DFT results

HfIr6Al5 (space group Immm) by DFT-r2SCAN (remark: metallic, and in good metals electrons carry most of the heat) → Pugh's ductility index (B/G) 2.11, longitudinal wave velocity 5.26 km/s, transverse speed of sound 2.83 km/s, mean sound velocity v_m 3.16 km/s, Debye characteristic temperature 389 K, amorphous limit of the lattice thermal conductivity 1.0 W/(m K)
CaNi2In2 (space group C2/m) by DFT-r2SCAN (remark: metallic, and in good metals electrons carry most of the heat) → Pugh's ductility index (B/G) 2.60, longitudinal wave velocity 4.09 km/s, transverse speed of sound 2.07 km/s, mean sound velocity v_m 2.32 km/s, Debye characteristic temperature 254 K, amorphous limit of the lattice thermal conductivity 0.62 W/(m K)
CoSi4 (space group P3_121) by DFT-r2SCAN (remark: metallic, and in good metals electrons carry most of the heat) → Pugh's ductility index (B/G) 1.66, longitudinal wave velocity 7.60 km/s, transverse speed of sound 4.40 km/s, mean sound velocity v_m 4.88 km/s, Debye characteristic temperature 608 K, amorphous limit of the lattice thermal conductivity 1.6 W/(m K)
RbAlBP2O8(OH) (space group P2_1/c) by DFT-r2SCAN → Pugh's ductility index (B/G) 1.50, longitudinal wave velocity 5.78 km/s, transverse speed of sound 3.43 km/s, mean sound velocity v_m 3.80 km/s, Debye characteristic temperature 495 K, amorphous limit of the lattice thermal conductivity 1.3 W/(m K)
Co2Pt (space group I41/amd) by DFT-r2SCAN (remark: metallic, and in good metals electrons carry most of the heat) → Pugh's ductility index (B/G) 2.36, longitudinal wave velocity 5.04 km/s, transverse speed of sound 2.62 km/s, mean sound velocity v_m 2.94 km/s, Debye characteristic temperature 376 K, amorphous limit of the lattice thermal conductivity 1.1 W/(m K)
TiVGeC (space group P-3m1) by DFT-r2SCAN (remark: metallic, and in good metals electrons carry most of the heat) → Pugh's ductility index (B/G) 1.51, longitudinal wave velocity 7.52 km/s, transverse speed of sound 4.46 km/s, mean sound velocity v_m 4.94 km/s, Debye characteristic temperature 634 K, amorphous limit of the lattice thermal conductivity 1.7 W/(m K)
TaFeRuAl (space group F-43m) by DFT-r2SCAN → Pugh's ductility index (B/G) 1.66, longitudinal wave velocity 6.33 km/s, transverse speed of sound 3.66 km/s, mean sound velocity v_m 4.06 km/s, Debye characteristic temperature 506 K, amorphous limit of the lattice thermal conductivity 1.3 W/(m K)
V2Zn (space group Fmmm) by DFT-r2SCAN (remark: metallic, and in good metals electrons carry most of the heat) → Pugh's ductility index (B/G) 2.22, longitudinal wave velocity 6.16 km/s, transverse speed of sound 3.27 km/s, mean sound velocity v_m 3.65 km/s, Debye characteristic temperature 458 K, amorphous limit of the lattice thermal conductivity 1.3 W/(m K)
ZnCo3Fe8O16 (space group P-4m2) by r2SCAN+U → Pugh's ductility index (B/G) 2.53, longitudinal wave velocity 7.35 km/s, transverse speed of sound 3.74 km/s, mean sound velocity v_m 4.19 km/s, Debye characteristic temperature 565 K, amorphous limit of the lattice thermal conductivity 1.7 W/(m K)
Zn3Se2S (space group Cc) by DFT-r2SCAN → Pugh's ductility index (B/G) 2.17, longitudinal wave velocity 4.76 km/s, transverse speed of sound 2.54 km/s, mean sound velocity v_m 2.84 km/s, Debye characteristic temperature 303 K, amorphous limit of the lattice thermal conductivity 0.70 W/(m K)
Fe4Pt5Ag (space group P4/mmm) by DFT-r2SCAN (remark: metallic, and in good metals electrons carry most of the heat) → Pugh's ductility index (B/G) 2.81, longitudinal wave velocity 4.44 km/s, transverse speed of sound 2.18 km/s, mean sound velocity v_m 2.45 km/s, Debye characteristic temperature 300 K, amorphous limit of the lattice thermal conductivity 0.83 W/(m K)
Sc6CuAl5 (space group Cmmm) by DFT-r2SCAN (remark: metallic, and in good metals electrons carry most of the heat) → Pugh's ductility index (B/G) 1.96, longitudinal wave velocity 6.41 km/s, transverse speed of sound 3.53 km/s, mean sound velocity v_m 3.94 km/s, Debye characteristic temperature 440 K, amorphous limit of the lattice thermal conductivity 1.1 W/(m K)
cubic KBiO3 (space group Pn-3) by DFT-r2SCAN → Pugh's ductility index (B/G) 2.03, longitudinal wave velocity 4.29 km/s, transverse speed of sound 2.34 km/s, mean sound velocity v_m 2.61 km/s, Debye characteristic temperature 303 K, amorphous limit of the lattice thermal conductivity 0.76 W/(m K)
La2CuZn4Ga3 (space group P-4m2) by DFT-r2SCAN (remark: metallic, and in good metals electrons carry most of the heat) → Pugh's ductility index (B/G) 1.81, longitudinal wave velocity 4.50 km/s, transverse speed of sound 2.54 km/s, mean sound velocity v_m 2.82 km/s, Debye characteristic temperature 314 K, amorphous limit of the lattice thermal conductivity 0.74 W/(m K)
Sc6PdTe2 (space group P-62m) by DFT-r2SCAN (remark: metallic, and in good metals electrons carry most of the heat) → Pugh's ductility index (B/G) 2.17, longitudinal wave velocity 4.89 km/s, transverse speed of sound 2.61 km/s, mean sound velocity v_m 2.92 km/s, Debye characteristic temperature 309 K, amorphous limit of the lattice thermal conductivity 0.71 W/(m K)
C14H12CoF2O6 (space group P2_1/c) by r2SCAN+rVV10 → Pugh's ductility index (B/G) 2.54, longitudinal wave velocity 3.92 km/s, transverse speed of sound 1.99 km/s, mean sound velocity v_m 2.23 km/s, Debye characteristic temperature 312 K, amorphous limit of the lattice thermal conductivity 0.97 W/(m K)